Simulation summary

When electron-impact cracking of TiClI gas to TiCl⁺ + I + 2e⁻ is calculated with PBE0-D3(BJ)//ωB97X-D3(BJ) (remark: not checked against measurements), the thermochemical threshold energy at 0 K is 10.62 eV. When the etch step *HfCl + HCl(g) → *HfCl-Cl + H (on 1 O) (HCl splitting its H-Cl bond; once the site has reacted with 1 HCl) on bare monoclinic HfO2(001) (1.06 nm² cell) is calculated with r2SCAN+rVV10 (remark: not checked against measurements; other bonds change too; the surface is metastable, as it has a lower form), the energy of the same dissociation (from the separated reactants to its lowest product found, which may be bonded otherwise than in the equation) is -1.53 eV. We ran r2SCAN molecular dynamics on the recoil ejection of SiCl3 from the surface of H-terminated Si(100)-(2×1) (one H per dimer atom) after addition of 3.4 HCl per nm² (single trajectory, recoil energy 4.373 eV, whole SiCl3 group kicked along the outward surface normal, 1 Si–Si bond to the surface, group's Si atom 1.19 Å below the topmost atom, 1.18 nm² cell, 0 K) and found that its gain in potential energy (at 20.59 fs) is 0.51 eV, its gain in potential energy (at 44.79 fs) is 1.31 eV, its gain in potential energy (at 73.39 fs) is 2.33 eV, its gain in potential energy (at 112.99 fs) is 3.37 eV and its gain in potential energy (at 189.99 fs) is 3.25 eV. When 2L ZrSe2 (antiparallel, AbC CbA) (out-of-plane pressure of 2 GPa, stacking labeled bottom to top, anions in uppercase) is calculated with optB86b-vdW (remark: not checked against measurements; sensitive to the choice of valence shells), the energy (enthalpy) relative to AbC AcB stacking is 140.76 meV per unit cell and the interlayer spacing between the facing atomic planes is 3.314 Å. We ran r2SCAN+rVV10 on MoCl5 adsorbed on a full inhibitor layer of CF3COOH (bound by CF3COOH → C2O2F3* + ½ H2; 5.6 per nm²), less one molecule per cell, on clean TiN (100) facet (surface cell area 1.78 nm²) (remark: not checked against measurements) and found that its molecular adsorption energy (negative if bound) is -0.51 eV. When zinc-blende Al0.67Sc0.33N doped with 12.5% Mg on the cation sublattice and compensated by 4.17% vacancies on the N sublattice (zero external stress, random alloy modelled by one Al26Sc16Mg6N46 SQS) is calculated with HSE06 on r2SCAN+rVV10 geometries (remark: not checked against measurements), the highest filled level relative to the wurtzite phase's (aligned at the anions) is -0.32 eV and the lowest empty level relative to the wurtzite phase's (aligned at the anions) is -0.09 eV. When a Ga vacancy near the interface of Al2O3 on GaN(0001) (depth 0.8 Å in GaN, interface 1 = Ga-polar (0001) GaN meeting Al2O3, 3 N + 1 O nearest neighbours) is calculated with r2SCAN (remark: one site in one model; a metastable level in HSE06; the defect moves or rebonds away from this site; includes a wider rearrangement of the stack; not converged with the cell's size; a broken-symmetry spin state; the same calculation in HSE06 missed its lab check), the transition level above valence band of GaN (+1/0) is 1.06 eV. We ran r2SCAN+rVV10 on r2SCAN geometries on ruthenium interstitial in amorphous Ga2O3 (averaged over the lowest-energy site in each cell) (remark: not checked against measurements; a learned potential made the glass; charge or spin leaves the guest in some cells; an electronic state is unsure; a charge between them is left out, as it didn't stay on the guest; inside a band) and found that its transition level above valence band (+1/-1) is 2.65 eV. We ran scalar-relativistic Hartree-Fock on an isolated pair of neutral C and In atoms (lowest electronic state found, relative to the separate atoms) (remark: not checked against measurements) and found that its interaction energy (0.45 Å apart) is 847.8 eV, its interaction energy (0.5 Å apart) is 634.5 eV, its interaction energy (0.6 Å apart) is 357.7 eV, its interaction energy (0.7 Å apart) is 206.9 eV, its interaction energy (0.8 Å apart) is 125.1 eV and its interaction energy (0.9 Å apart) is 78.84 eV. When B on Al's site next to interstitial H in wurtzite AlN in P63mc (charge -1, Cs symmetry, local vibrational mode: the 3rd highest of 5, a bend or wag of H across its bond to B) is calculated with HSE06 at r2SCAN's lattice, the harmonic wavenumber is 1470 cm-1. We ran r2SCAN on the Al-N pair (Al_Zn–N_O) in wurtzite ZnO (charge 0, Cs symmetry, local vibrational mode: the 2nd highest of 9) (remark: its lab check passed, but had no case like this) and found that its harmonic wavenumber is 658 cm-1. When an O atom (neighbours Ga at 1.94 Å (which has 5 O), Zn at 2.06 Å (4 O), In at 2.25 Å (5 O), In at 2.31 Å (5 O); 2.73 Å from the defect) at an O vacancy holding one H (charge +1; as H on metal; the missing O was bonded to 3 In and 1 Zn; nearest metals Zn at 2.0 Å, In at 2.0 Å, In at 2.7 Å, In at 3.1 Å and Ga at 3.3 Å) in a-InGaZnO4 (cooling rate 3 K/ps) is calculated with LAK on r2SCAN geometries (remark: such values missed their lab check; a learned potential made the glass), the quadrupole coupling C_Q of ¹⁷O is -2.84 MHz and the field-gradient asymmetry η is 0.62. We ran RPBE//r2SCAN+rVV10 on the reaction Mo(CO)5* + CO(g) → Mo(CO)6* at the added Mo atom (originally bonded to 4 Mo) on Mo(110) with an adatom (1.75 nm² cell) (remark: not checked against measurements; a ligand lies nearer to the terrace than to the adatom; a state may be metastable) and found that its reaction energy of the ligand's uptake is 0.05 eV. We ran r2SCAN + dilute-defect thermodynamics with r2SCAN vibrations on a Ta-on-Si antisite (Ta_Si) in TaSi2 in P6222, #180 (remark: not checked against measurements) and found that its log10 of the equilibrium concentration per lattice site at 400 °C (stoichiometric crystal) is -23.7, its log10 of the equilibrium concentration per lattice site at 400 °C (0.2 at.% excess Si) is -42.2 and its log10 of the equilibrium concentration per lattice site at 400 °C (0.2 at.% excess Ta) is -2.7. When CoCp2 adsorbed on bare Co(0001) (coverage 1.19 per nm², reacted: split into CoC10H8 (on Co) and 2 × H (on Co), 2 C-H bonds opened) is calculated with rev-vdW-DF2 (remark: the same calculation in r2SCAN+rVV10 missed its lab check; other products may be lower), the reactive adsorption energy from the gas (negative if exothermic) is -2.20 eV. When the reaction CoCp(CO)2 → Co(C5H5)(CO)* + CO (CoCp(CO)2 = dicarbonyl(cyclopentadienyl)cobalt) on amorphous Al2O3 with 7.2 OH per nm² (1.11 nm² cell) is calculated with r2SCAN+rVV10 (remark: this method missed its lab check on barriers; one patch of a glass that a learned potential made; the slab has a lower form), the transition-state energy (relative to the separated reactants) is 0.69 eV. When an O atom (bonded to 3 Hf at 2.04 to 2.09 Å; 2.2 Å from the defect's centre; 5.2 Å into the amorphous HfO2 from the interface) at an O vacancy (charge +1; spin moment 1 μB; 5.5 Å into the amorphous HfO2 from the interface) in a stack of amorphous HfO2 film on amorphous SiO2 is calculated with r2SCAN ΔSCF on HSE06 geometries (remark: atoms' shifts narrowly missed their lab check; one small model of the interface; the mean of any spin-split line), the core-level O 1s binding-energy shift (relative to the same atom without the defect) is 0.35 eV. When the aqueous conversion of [Bi(C6H5N3)(H2O)8]³⁺ (tricapped trigonal prismatic, singlet, ligand bound by 1 ring N, protonated at ring N) to [Bi(C6H5N3)(H2O)7]³⁺ (square antiprismatic, singlet, ligand bound by 1 ring N, protonated at ring N) (balanced by liquid water; ligand, in any protonation state: benzotriazole) is calculated with LC-ωPBE-D3(BJ)/SMD//B3LYP-D4 with no outer waters (remark: not checked against measurements), the standard Gibbs energy change at 25 °C is -10.2 kJ/mol. We ran ωB97M-V//ωB97X-D3(BJ) on electron-impact cracking of LaCl2(NCO) gas to LaCl(NCO)⁺ + Cl + 2e⁻ (remark: not checked against measurements) and found that its thermochemical threshold energy at 0 K is 11.13 eV. When the gas-phase dissociative ionization e⁻ + TiEtCl → TiCl + C2H5⁺ + 2 e⁻ is calculated with CCSD(T)//ωB97X-D3(BJ) (remark: not checked against measurements), the thermochemical threshold energy at 0 K is 10.79 eV. When a Cr atom occupying a B lattice site (Cr_B) in cubic BAs in F-43m, #216 (+1 charge state with 2 unpaired e⁻, excluding scattering by free carriers) is calculated with PBEsol (partly with r2SCAN force constants) + T-matrix and Boltzmann transport (remark: the same calculation in r2SCAN missed its lab check on dopants that give free carriers; leaves out scattering by the defect's spin or reorientation; from a small supercell, whose images affect the defect strongly), the threshold defect concentration (lowering the lattice thermal conductivity at 300 K by 10%) is 4.7e+17 cm⁻³ and the threshold defect concentration (lowering the lattice thermal conductivity at 300 K by 50%) is 5.1e+18 cm⁻³. When interstitial H in wurtzite GaN in P63mc (in its lowest form at each charge) is calculated with DD-r2SCAN (remark: not checked against measurements), the lowest principal value of the elastic dipole (positive if it expands the crystal) (charge -1, Fermi level at the valence band top) is 2.9 eV, the middle principal value of the elastic dipole (positive if it expands the crystal) (charge -1, Fermi level at the valence band top) is 2.9 eV and the highest principal value of the elastic dipole (positive if it expands the crystal) (charge -1, Fermi level at the valence band top) is 9.5 eV. When one Pd atom on free-standing monolayer 1H-TaS2 with one Ta vacancy (where it lands) is calculated with rev-vdW-DF2, the Bader charge of Pd is 0.26 e, the Hirshfeld moment of Pd is 0.00 μB, the net spin moment is 0 μB, the shortest Pd-S distance is 2.29 Å and the shortest Pd-Ta distance is 3.05 Å. When a 3-layer stack of α-In2Se3 (fourfold side down) in AbBcA BcCaB CaAbC stacking (stacking listed bottom to top, anions in uppercase) is calculated with rev-vdW-DF2 (remark: not checked against measurements; rough, as the gap is nearly or fully closed), the valence band maximum relative to the vacuum above is -6.482 eV and the conduction band minimum relative to the vacuum above is -6.563 eV.